Formula & Space group & System & Functional & Result & measured \\
\hline
monoclinic Y$_2$MgO$_4$ (yttrium magnesium oxide) & C2/m, #12 & - & r²SCAN & calculated VBM–CBM gap 4.50 eV & - \\
monoclinic W$_3$RhP$_2$ (tungsten rhodium phosphide) & P2$_1$/m, #11 & - & r2SCAN+rVV10 & ρ 13.93 g/cm^3; ΔE vs. competing phases 223 meV/atom; cohesive energy per atom 6.56 eV atom⁻¹; electronic DOS g(E$_F$) 0.58 per eV per atom & - \\
rhombohedral Be$_4$MgCN$_2$ & R$\bar{3}$m, #166 & - & HSE06 & calculated minimum direct energy gap 5.30 eV & - \\
orthorhombic GaScTe$_2$Se & Cmc2$_1$, #36 & - & r2SCAN+rVV10 & ΔE$_f$ -1.05 eV atom⁻¹ & - \\
Ir4O & Pm-3m & - & r²SCAN & average volume per atom 13.6 Å³/atom & - \\
La2Mn4GeSiC2 & Amm2 & - & r²SCAN & ΔE$_f$ -0.39 eV atom⁻¹ & - \\
orthorhombic RbTiCdAs$_2$ (rubidium titanium cadmium arsenide) & Cmme, #67 & - & r²SCAN & average volume per atom 27.8 Å³/atom & - \\
monoclinic Sr$_2$Si (strontium silicide) & C2/m, #12 & nonmagnetic calculation & r²SCAN & ρ 3.08 g/cm^3; cohesive energy per atom 3.06 eV atom⁻¹; electronic DOS g(E$_F$) 0.684 per eV per atom & - \\
trigonal Zn$_2$TiTe$_4$ (zinc titanium telluride) & P3, #143 & - & r2SCAN+rVV10 & ρ 5.69 g/cm^3; ΔE vs. competing phases 70 meV/atom; cohesive energy per atom 3.20 eV atom⁻¹; electronic DOS g(E$_F$) 0.21 per eV per atom & - \\
orthorhombic CrMnFeC (chromium manganese iron carbide) & Pna2$_1$, #33 & (210) surface & r²SCAN & surface energy 2.29 J/m² & - \\
triclinic Ti$_2$ON$_2$ & P1, #1 & - & HSE06 & calculated VBM–CBM gap 2.14 eV & - \\
orthorhombic intermetallic NbRu$_6$Ga$_5$ & Cmmm, #65 & - & r²SCAN & modulus of rigidity 106 GPa; Young modulus 277 GPa & - \\
orthorhombic Cd$_3$TeSe$_2$ & Imm2, #44 & - & r2SCAN+rVV10 & magnetization M 0.00 μB/atom & - \\
orthorhombic CsPbVSe$_4$ (cesium lead vanadium selenide) & Pnma, #62 & - & r2SCAN+rVV10 & ρ 5.25 g/cm^3; ΔE vs. competing phases 7 meV/atom; cohesive energy per atom 3.73 eV atom⁻¹ & - \\
Fe2PdSb6 & P21/c & - & r²SCAN & magnetization M 0.00 μB/atom & - \\
hexagonal intermetallic TaCo$_3$ & P6$_3$/mmc, #194 & - & r²SCAN & ρ 12.54 g/cm^3; ΔE vs. competing phases 20 meV/atom; cohesive energy per atom 5.62 eV atom⁻¹; electronic DOS g(E$_F$) 0.78 per eV per atom & TaCo3 (α, Cu3Au type, Pm-3m): density = 12.25 g/cm³ (X-ray density, metastable phase, X-ray diffraction) \\
monoclinic Al$_2$CuSiTe$_6$ & P2/m, #10 & - & r2SCAN+rVV10 & average volume per atom 30.2 Å³/atom & - \\
SrGePN3 & I-4 & - & r²SCAN & average volume per atom 16.8 Å³/atom & - \\
Zn3Ti2N4 & Cm & - & r²SCAN & average volume per atom 12.4 Å³/atom & - \\
monoclinic AlHgSiSb$_3$ & Pm, #6 & - & r2SCAN+rVV10 & magnetization M 0.00 μB/atom & - \\
hexagonal Cu$_2$FeRh$_3$O$_7$ (copper iron rhodium oxide) & P6$_3$/mmc, #194 & - & r2SCAN+U & m$_{net}$ per magnetic atom (spins free to rotate) 0.00 μ_B & - \\
monoclinic BiGaO$_3$ (bismuth gallium oxide) & Cm, #8 & - & optB86b-vdW & ΔE$_f$ -1.66 eV atom⁻¹ & - \\
orthorhombic BiRuO$_4$ (bismuth ruthenium oxide) & Fdd2, #43 & - & r²SCAN & highest magnetic moment on any atom 1.08 μ_B; volume magnetization μ$_{0M}$ 0.00 T; Fermi-level spin polarization magnitude 0.00 %; magnetic energy difference ΔE = E$_{other}$ − E$_{FM}$ (lowest-energy other order) -131 meV per magnetic atom & - \\
tetragonal intermetallic Nb$_4$Cr$_3$Cu$_3$ & P4/nmm, #129 & - & r²SCAN & ρ 8.18 g/cm^3; ΔE vs. competing phases 83 meV/atom; cohesive energy per atom 4.71 eV atom⁻¹; electronic DOS g(E$_F$) 0.64 per eV per atom & - \\